Q: What does binary-encounter-Bethe (BEB) theory on G0W0 levels//ωB97X-D3(BJ) give for gaseous SiBrI (name: bromoiodosilylene) (remark: not checked against measurements)?
A: The total electron impact ionisation cross-section at 70 eV is 13.4 Å², the total electron impact ionisation cross-section at 100 eV is 12.2 Å², the total electron impact ionisation cross-section at 200 eV is 8.76 Å², the total electron impact ionisation cross-section at 500 eV is 4.77 Å² and the total electron impact ionisation cross-section at 1000 eV is 2.80 Å².

Q: What does DD-PBE0 on HSE06 geometries give for Ti on Hf's site in HfO2 [Pca21] (charge -1, spin 1/2, about C1 symmetry, nucleus: O with 1 Ti at 2.12 Å and 3 Hf at 2.12 to 2.22 Å, 2.12 Å from the atom with the most spin) (remark: the electron may be partly the host's own)?
A: The isotropic part of the ¹⁷O hyperfine tensor is 2.43 MHz, the ¹⁷O dipolar hyperfine coupling T (A∥ = a_iso + 2T) is -1.45 MHz, the electric quadrupole interaction constant eQV_zz/h of O-17 is -1.24 MHz and the spin density integrated over the atom's Voronoi cell is 0.011 electrons.

Q: What does r2SCAN give for In incorporated on the Mo sublattice in Mo2C [Pbcn] (rich limits set by the pure elements or spontaneous vacancies, ignoring other compounds) (remark: not checked against measurements)?
A: The dissolution energy of In from bulk In (Mo-rich) is 2.60 eV and the dissolution energy of In from bulk In (C-rich) is 2.35 eV.

Q: What does HSE06 give for an O atom (bonded to 1 Al at 1.79 Å, 1 Ga at 1.80 Å and 1 In at 2.23 Å; 2.4 Å from the defect's centre; 0.4 Å into the amorphous InGaZnO4 from the interface) at an O vacancy (charge +2; 0.2 Å into the amorphous InGaZnO4 from the interface) in a stack of amorphous Al2O3 film on amorphous InGaZnO4 (remark: one small model of the interface; includes a wider rearrangement of the stack)?
A: The ground-state O partial charge from intrinsic atomic orbitals is -0.84 e.

Q: What does r2SCAN+rVV10 give for polar orthorhombic (Pca21) Hf0.75Zr0.25O2 with Ga on 6.25% of the cation sites and compensating vacancies on 1.56% of the O sites (stress-free, one quasi-random Hf23Zr7Ga2O63 cell, uniform polarization reversal with oxygen crossing the cation planes, through Pbcm)?
A: The mean distance moved by the anions relative to the cations is 0.737 Å and the path-averaged effective charge of an anion is -2.03 e.

Task: estimate the RPBE//rev-vdW-DF2 result for the reaction Al(CH3)2Cl* → Al(CH3)2* + Cl* on Al-terminated γ-TiAl(110) precovered with 17.5 Al per nm² (1.37 nm² cell) (remark: an adsorbed state may be short-lived).
Answer: activation energy from the adsorbed reactant 0.30 eV

Q: What does PBEsol give for the band of the bend of CH bonded to two C and Hf (the 6th highest in wavenumber of 6 such; 6 modes per cell) at the reacting site after the step O-H* + HfCp2Me2 → O-Hf(C5H5)2Me* + CH4 on low-cristobalite SiO2(101) (single-silanol coverage: 4.9 nm⁻²) (1.6 nm² cell) (remark: such values missed their lab check in r2SCAN+rVV10; the product may have lower forms)?
A: The intensity-weighted mean harmonic frequency is 793 cm⁻¹.

Q: What does B3LYP-D4/C-PCM with 12 explicit outer waters give for [TiCl3(OH)2(H2O)]²⁻ in aqueous solution (octahedral, doublet)?
A: The average Ti–Cl bond length is 2.532 Å, the d_avg(Ti–OH) is 1.968 Å, the mean Ti–O(aqua) distance is 2.174 Å, the number of hydrogen bonds donated to outer-sphere water molecules is 2 and the count of accepted hydrogen bonds from outer-sphere water is 10.

Task: estimate the HSE06-D3//r2SCAN+rVV10 result for O3 on hydroxylated SrO-terminated tetragonal SrTiO3(001) with 3.3 μ2-OH (Sr–OH–Sr) and 3.3 lattice OH per nm² (coverage 0.83 per nm², intact) (remark: not checked against measurements; the gap nearly closes, so it's sensitive to the cell and method; the real surface's reconstruction is left out; the surface is metastable, as it has a lower form; at best metastable, as a reacted form is lower in r2SCAN+rVV10).
Answer: binding energy to the surface (negative if bound) -0.52 eV

Task: estimate the r2SCAN on r2SCAN+rVV10 geometries result for an O atom (bonded to C and Ti, and to Rh of the surface; one of 3 alike) of intact adsorbed Ti(OMe)4 on clean Rh(111) (coverage 1.01 per nm²).
Answer: Bader atomic charge q(O) in the electronic ground state -1.12 e, Q_Bader of O (final state, incl. core-hole charge) -0.72 e, gain in QTAIM electron population of the adsorbate due to the core hole (exaggerates the charge transfer) 0.59 and spread of the O 1s initial-state shifts across like atoms (highest minus lowest) 0.24 eV

Q: What does r2SCAN give for Sb on Pd's site in amorphous Pd80Si20 (mean over sites) (remark: a learned potential made the glass)?
A: The Bader charge of Sb is 0.56 e, the atomic volume of Sb from Bader analysis is 17.6 Å3, the Sb magnetic moment is 0 Bohr magnetons and the separation of the antimony atom from its closest neighbor is 2.63 Å.

Q: What does HSE06 on r2SCAN geometries give for an O atom (bonded to 3 In and 1 Ga; 3.60 Å from the defect) at an O vacancy holding one H (charge +1; as H on metal; the missing O was bonded to 2 Ga and 1 Zn; nearest metals Ga at 1.8 Å, Zn at 1.9 Å, Ga at 2.8 Å, Ga at 3.2 Å and In at 3.5 Å) in amorphous In-Ga-Zn oxide (In:Ga:Zn = 10:1:1) (remark: such values missed their lab check; a learned potential made the glass)?
A: The ¹⁷O quadrupolar coupling constant C_Q is -2.74 MHz.

Task: estimate the r2SCAN-D4/SMD//B3LYP-D4 with 12 explicit outer waters result for the aqueous equilibrium [Y(H2O)8]³⁺ + C2H6O7P2²⁻ ⇌ [Y(C2H6O7P2)(H2O)6]⁺ + 2 H2O (ligand, in any protonation state: 1-hydroxyethane-1,1-diphosphonate) (remark: the same calculation in ωB97M-V/SMD missed its lab check; the method's mean absolute error on like measurements is 2.9 log units).
Answer: log10 of the complex formation constant at 25 °C 9.3

Q: What does RPBE give for Rh2Si [Pnma] (Co2Si-type structure, axes b < a < c, in tension along [100], other stresses relaxed) (remark: the same calculation in r2SCAN missed its lab check)?
A: The ideal tensile strength (first maximum of the true stress) is 11.1 GPa.

Q: What does rev-vdW-DF2 give for Al(CH3O)(CH3)2* → Al(CH3O)(CH3)* + CH3* on D0₂₃ ZrAl3(110) (Al-terminated) (remark: this method missed its lab check; no saddle, as the path falls straight to the products; the top lies below the separated reactants or products)?
A: The activation energy along the proposed path, from the adsorbed reactant is -0.07 eV and the apparent activation energy along the proposed path, relative to the reactant in the gas phase is -2.01 eV.

Task: estimate the HSE06 on r2SCAN geometries result for the 78 O atoms in amorphous gallium zinc oxide with an atomic Ga:Zn ratio of 1:5 (defect-free, quenched sample 3) (remark: such values missed their lab check; a learned potential made the glass).
Answer: mean absolute ¹⁷O quadrupolar coupling constant C_Q over all sites 3.05 MHz, average absolute ¹⁷O NQCC (C_Q) across the 16 sites bonded to 3 metal cations 4.76 MHz and average absolute ¹⁷O NQCC (C_Q) across the 60 sites bonded to 4 metal cations 2.60 MHz

Task: estimate the HSE06 on r2SCAN geometries result for Be substituting for Ga at the Ga core of a 30° Shockley partial in GaSb [F-43m] (Burgers vector 1/6⟨112⟩, line along ⟨110⟩, glide plane (111), core structure: glide set, with its core atoms paired along the line, one defect per 17.3 Å of line) (remark: the same calculation in r2SCAN missed its lab check in Si; includes the potential of a charged line, which depends on the cell; an electronic state is unsure).
Answer: defect–dislocation interaction energy, attraction counted as positive, Fermi energy 0.1 eV above the valence band edge 0.29 eV and defect–dislocation interaction energy, attraction counted as positive, Fermi energy 0.69 eV above the valence band edge -0.08 eV

Task: estimate the ωB97M-V/SMD//B3LYP-D4 result for the HF + SiH2(OH)(SiH3) reaction yielding SiHF(OH)(SiH3) + H2 in water (undissociated molecules at 1 mol/L in pure water, no explicit solvent) (remark: checked against only a few measurements; the continuum hydrates HF too weakly).
Answer: reaction free energy at 25 °C -113.0 kJ/mol and electronic reaction energy ΔE -110.6 kJ/mol

Q: What does r2SCAN+rVV10 with HSE06 band edges give for W incorporated on the As sublattice in monoclinic As2Se3 (on the 4e site with 3 Se neighbours at a mean 2.43 Å) (remark: a lower state may be missing; spin-orbit coupling matters here, and is left out; less sure for a partly filled d or f shell; a charge may not be stable)?
A: The (3+/2+) charge transition level above the VBM is 0.08 eV, the (3+/2+) charge transition level below the CBM is 1.91 eV, the (-/3-) charge transition level above the VBM is 1.96 eV and the (-/3-) charge transition level below the CBM is 0.04 eV.

Q: What does HSE06 give for Ge on C's site next to interstitial C in C [Fd-3m] (charge +1, spin 1/2, about C1 symmetry, nucleus: C with 4 C at 1.47 to 1.58 Å, 2.24 Å from the atom with the most spin, mean of 2 alike)?
A: The principal ¹³C hyperfine coupling constant of smallest magnitude is 22.8 MHz, the ¹³C hyperfine principal value A2 (intermediate in magnitude) is 23.6 MHz, the ¹³C hyperfine tensor eigenvalue with the largest absolute value is 32.9 MHz and the part of the ¹³C hyperfine constant a_iso due to core-electron spin polarization is -2.12 MHz.

Task: estimate the r2SCAN+rVV10 result for reconstructed clean β-Si3N4(0001) with 2 N replaced by 3 O at 2.7 sites per nm² (1.50 nm² cell) (remark: a rebuilt layer, which a real surface needn't reach).
Answer: number of back bonds broken in the simulation cell 5

Task: estimate the rev-vdW-DF2 result for an ordered monolayer of the sulfonic acid C6H6O3S (R-SO3H → RSO3* + H*, R = phenyl, H* on a surface anion) on clean MgO(100) surface (4.55 molecules per nm², 2 per cell) (remark: this kind of calculation missed its lab check; such tilts were far too large).
Answer: average angle between the molecular tails and the surface normal 18 °

Q: What does r2SCAN+rVV10 give for an O atom (bonded to Mo; accepting an H bond from O) of intact adsorbed MoOCl4 on hydroxyl-covered monoclinic ZrO2(-111) with a bridging OH density of 4.5 × 10¹⁴ cm⁻² (coverage 0.75 per nm²) (remark: a bond of the surface opens)?
A: The O–Mo bond length is 1.68 Å, the H-to-acceptor distance in the hydrogen bond received from oxygen is 1.86 Å and the height relative to the topmost heavy atom of the surface before adsorption is 1.1 Å.

Task: estimate the harmonic transition-state theory on r2SCAN+rVV10//rev-vdW-DF2 result for the dissociation of adsorbed HCOOH into adsorbed HCO and adsorbed OH on Ru(0001) bearing 0.6 p-cymene molecules per nm² (1.59 nm² cell, cymene: p-cymene) (remark: the same calculation in rev-vdW-DF2 missed its lab check on clean surfaces' barriers).
Answer: log10(kf/s⁻¹) at 200 °C 9.8, log10(kf/s⁻¹) at 300 °C 10.2 and log10(kf/s⁻¹) at 400 °C 10.5